Calculated properties

r²SCAN gives CoNi4Zn2Si8 [I-4m2] a 300 K resistivity of 8-nm-wide square nanowires calculated with the r²SCAN functional of 23.1 uOhm cm.
r²SCAN gives HfBeGe [P6_3/mmc] a 300 K resistivity of 8-nm-wide square nanowires calculated with the r²SCAN functional of 64.5 uOhm cm.